{"formula": "CeRuSi", "sg": "P4/nmm", "xc": "DFT-r2SCAN", "μ_0M [T]": 0.24, "spin polarization at E_F [%]": 23}